Simulation summary

Crystal	Space group	Method	Remark	ΔE_mix vs. P-1 CaCl4 and P-1 CaBr4 [meV per atom]
ordered CaBr0.5Cl3.5	P1, No. 1	r²SCAN+D4	doubtful: it includes the strain energy of another functional's geometry	14.66